First-principles data

Task: estimate the HSE06 result for an O vacancy near the interface of amorphous Al2O3 on amorphous SiO2 (5.2 Å into the amorphous Al2O3 from interface 1, total charge +1, reaction: H in the O vacancy → the vacancy + H on a nearby anion) (remark: one path at one site in one model; not checked against measurements).
Answer: forward barrier 3.18 eV

Task: estimate the r2SCAN result for an O vacancy near the interface of SiO2 on Si(001) (model 2) (5.0 Å into the amorphous SiO2 from interface 1, total charge +1, reaction: Si-H-Si → Si-Si + H on a nearby anion) (remark: one path at one site in one model; not checked against measurements).
Answer: forward barrier 2.44 eV

Task: estimate the HSE06+D3(BJ) result for an N vacancy near the interface of h-BN on monolayer MoS2 (1.8 Å into the h-BN from interface 1, total charge +2, reaction: H in the N vacancy → the vacancy + H on a nearby anion) (remark: one path at one site in one model; more than one step, with one saddle converged; not checked against measurements).
Answer: forward barrier 1.39 eV and reverse barrier 0.74 eV

Q: What does HISS give for a Si dangling bond (three C back bonds) near the interface of SiO$_{2}$ with the polar faces of 4H-SiC (0.8 Å into the 4H-SiC from interface 1, the Si face, (0001), of 4H-SiC against SiO2, total charge 0, reaction: Si-H + H2O → Si-OH + H2) (remark: one path at one site in one model; not checked against measurements)?
A: The forward barrier is 2.19 eV, the reverse barrier is 2.20 eV and the reaction energy (final less initial state) is -0.01 eV.